Formula, System, Functional, Remark, Bader effective charge of carbon in the ground state [e], "QTAIM charge of C in the presence of the core hole, including the hole's charge [e]", "Screening electrons gained by the adsorbate with the core hole (Bader count, which overstates charge transfer)"
"dehydrated amorphous SiO₂ with strained, exposed Si sites and 1.4 free OH/nm²", "C atom (bonded to 2 H, C and Ru) of intact adsorbed (2,4-dimethylpentadienyl)(ethylcyclopentadienyl)ruthenium, coverage 0.69 per nm²", r2SCAN on r2SCAN+rVV10 geometries, "one small patch, and a learned potential made the glass; the surface is metastable, as it has a lower form", -0.12, -1.20, 0.09